DFT results

formula  case  theory  remark  result
amorphous In-Ga-Zn oxide (In:Ga:Zn = 3:1:1)  O atom (bonded to 2 In and 1 Ga at 1.98 to 2.14 Å), defect-free, quenched sample 5  LAK on r2SCAN geometries  such values missed their lab check; a learned potential made the glass  ¹⁷O quadrupole coupling constant (C_Q) 5.19 MHz
amorphous phase of In-Ga-Zn-O with 3:2:1 cation stoichiometry  O atom (bonded to 3 In and 1 Ga; 2.59 Å from the defect) at an O vacancy (charge +2; the missing O was bonded to 1 In, 2 Ga and 1 Zn; nearest metals In at 2.3 Å, Ga at 2.3 Å, Ga at 2.4 Å, Zn at 2.9 Å and Ga at 3.0 Å)  LAK on r2SCAN geometries  such values missed their lab check; a learned potential made the glass  ¹⁷O quadrupole coupling constant (C_Q) -2.09 MHz
amorphous In-Zn oxide (In:Zn = 1:3)  O atom (bonded to 4 Zn; 2.97 Å from the defect) at an O vacancy with one H 2.2 Å away (charge -1; as H on metal; the missing O was bonded to 1 In and 3 Zn; the metals nearest to the vacant site are Zn at 1.6 Å, In at 1.9 Å, Zn at 2.1 Å, Zn at 2.2 Å and Zn at 3.2 Å)  r2SCAN  such values missed their lab check; a learned potential made the glass; the structure isn't a minimum in HSE06; it may ionize in a larger cell; metals trap two of the electrons, and in HSE06 such forms are almost never as stable as charge +1; the sign means little, as η is near 1  ¹⁷O quadrupole coupling constant (C_Q) 1.79 MHz; quadrupolar asymmetry parameter η<sub>Q</sub> 0.91
amorphous Ga-Zn-O with Ga:Zn = 5:1  O atom (bonded to 3 Ga; 2.73 Å from the defect) at an O vacancy holding one H (charge +1; as H on metal; the missing O was bonded to 3 Ga; nearest metals Ga at 1.8 Å, Ga at 1.8 Å, Ga at 2.0 Å, Zn at 2.9 Å and Ga at 3.0 Å)  HSE06 on r2SCAN geometries  such values missed their lab check; a learned potential made the glass  ¹⁷O quadrupole coupling constant (C_Q) 4.46 MHz
amorphous phase of In-Ga-Zn-O with 4:2:3 cation stoichiometry  O atom (bonded to 2 In and 2 Zn; 3.57 Å from the defect) at an O vacancy with one H 3.4 Å away (charge -1; as H on metal; the missing O was bonded to 1 In, 1 Ga and 2 Zn; the metals nearest to the vacant site are In at 1.4 Å, In at 2.1 Å, In at 2.1 Å, Zn at 3.0 Å and Ga at 3.4 Å)  LAK on r2SCAN geometries  such values missed their lab check; a learned potential made the glass; metals trap two of the electrons, and in HSE06 such forms are almost never as stable as charge +1  ¹⁷O quadrupole coupling constant (C_Q) -3.01 MHz
amorphous In-Zn oxide (In:Zn = 1:2)  O atom (bonded to 2 In and 2 Zn; 2.54 Å from the defect) at an O vacancy (charge 0; the missing O was bonded to 2 In and 2 Zn; nearest metals Zn at 2.1 Å, Zn at 2.2 Å, In at 2.3 Å, In at 2.6 Å and Zn at 3.3 Å)  LAK on r2SCAN geometries  such values missed their lab check; a learned potential made the glass; the sign means little, as η is near 1  ¹⁷O quadrupole coupling constant (C_Q) 2.82 MHz
amorphous Ga-Zn oxide (Ga:Zn = 1:5)  O atom (bonded to 1 Ga and 3 Zn; 3.50 Å from the defect) at interstitial H (charge -1; as a hydroxyl; nearest metals Zn at 2.2 Å, Zn at 2.3 Å, Zn at 2.3 Å, Zn at 2.4 Å and Zn at 2.5 Å)  r2SCAN  such values missed their lab check; a learned potential made the glass; it may ionize in a larger cell; metals trap two of the electrons, and in HSE06 such forms are almost never as stable as charge +1  ¹⁷O quadrupole coupling constant (C_Q) -2.45 MHz; quadrupolar asymmetry parameter η<sub>Q</sub> 0.69
Ga<sub>2</sub>O<sub>3</sub> with an amorphous structure  O atom (bonded to 3 Ga; 3.49 Å from the defect) at interstitial H (charge -1; as a hydroxyl; nearest metals Ga at 2.4 Å, Ga at 2.5 Å, Ga at 2.7 Å, Ga at 2.7 Å and Ga at 2.8 Å)  r2SCAN  such values missed their lab check; a learned potential made the glass; metals trap two of the electrons  ¹⁷O quadrupole coupling constant (C_Q) 4.56 MHz; quadrupolar asymmetry parameter η<sub>Q</sub> 0.75
amorphous In-Zn oxide (In:Zn = 5:1)  O atom (bonded to 4 In; 3.52 Å from the defect) at interstitial H (charge -1; as H on metal; nearest metals Zn at 1.7 Å, In at 2.2 Å, In at 2.4 Å, Zn at 3.1 Å and In at 3.1 Å)  HSE06 on r2SCAN geometries  such values missed their lab check; a learned potential made the glass; usually not the lowest form at this charge; includes a lasting rearrangement of the glass  ¹⁷O quadrupole coupling constant (C_Q) -2.48 MHz
amorphous In-Ga-O with In:Ga = 3:1  O atom (bonded to 4 In; 3.95 Å from the defect) at an O vacancy holding two H (charge +2; as one H on metal and a hydroxyl; the missing O was bonded to 2 In and 2 Ga; nearest metals Ga at 1.8 Å, In at 2.4 Å, Ga at 2.4 Å, In at 2.4 Å and Ga at 3.4 Å)  HSE06 on r2SCAN geometries  such values missed their lab check; a learned potential made the glass  ¹⁷O quadrupole coupling constant (C_Q) -2.45 MHz
amorphous In-Zn-O with In:Zn = 2:1  O atom (bonded to 2 In and 2 Zn; 2.85 Å from the defect) at an O vacancy (charge +2; the missing O was bonded to 3 In and 1 Zn; nearest metals In at 2.3 Å, In at 2.3 Å, In at 2.6 Å, Zn at 2.7 Å and In at 3.3 Å)  r2SCAN  such values missed their lab check; a learned potential made the glass; includes a lasting rearrangement of the glass  ¹⁷O quadrupole coupling constant (C_Q) -1.97 MHz; quadrupolar asymmetry parameter η<sub>Q</sub> 0.86
amorphous In-Ga-O with In:Ga = 2:1  O atom (bonded to 4 In; 2.91 Å from the defect) at interstitial H (charge -1; as H on metal; nearest metals In at 1.8 Å, In at 2.3 Å, Ga at 2.5 Å, In at 3.2 Å and Ga at 3.5 Å)  LAK on r2SCAN geometries  such values missed their lab check; a learned potential made the glass; usually not the lowest form at this charge  ¹⁷O quadrupole coupling constant (C_Q) -1.13 MHz